DFT results

## Li3AlGa2O6 [#12]
MACE-MPA-0 (machine-learned potential) results
G_VRH: 124.5 GPa
E_VRH: 302.4 GPa
frequency of the highest optical mode at Γ in the computed cell: 721.7 1/cm
LiGaO2–LiAlO2 mixing energy (P4/mmm endmembers as reference): 4.036 meV per atom